DFT results

iron copper oxide (FeCu₃O₆) in Cmmm, No. 65, N substituting for O (4-fold site), substitution level 1/18 by r2SCAN meta-GGA (remark: not the ground state; doubtful) => near-Fermi-level density of states (DOS, window half-width ≈ 0.4 eV) 0.340 states/eV per atom, near-E_F spin polarization -2.98 %, total spin magnetic moment of the cell 10.75 μB, largest atomic spin magnetic moment 3.299 μB
hexagonal close-packed elemental barium(10-10) surface, film thickness 7.5 Å by DFT (PBEsol) => near-Fermi-level density of states (DOS, window half-width ≈ 0.2 eV) 2.317 states/eV per atom
intermetallic Ti₃AgCu₄ in Pmm2, No. 25, neutral antisite Cu on the Ag sublattice, 32-atom simulation cell by AM05 => near-Fermi-level density of states (DOS, window half-width ≈ 0.4 eV) 0.819 states/eV per atom
intermetallic TiIr₂Ga in I4/mmm, No. 139, neutral B in an interstitial position, 32-atom simulation cell by DFT (PBEsol) => near-Fermi-level density of states (DOS, window half-width ≈ 0.4 eV) 0.303 states/eV per atom